Simulation summary

In2Al2AsSb3 in P1 by optPBE-vdW (remark: doubtful: it includes the strain energy of another functional's geometry) → heat of formation -0.18 eV/atom